ordered Sn₀.₅Si₀.₅O₂ [I4̄, No. 82] / PBEsol / conduction-band effective mass: 0.60 m₀
ordered Sn₀.₅Ge₀.₅O₂ [P321, No. 150], under an applied pressure of 0.5 GPa / PBEsol / conduction-band effective mass: 0.41 m₀
SnSSe, 2D form / rev-vdW-DF2 (remark: doubtful) / conduction-band effective mass: 0.35 m₀
ordered Mg₀.₅Zn₀.₅O [C2/m, No. 12] / PBEsol / conduction-band effective mass: 0.26 m₀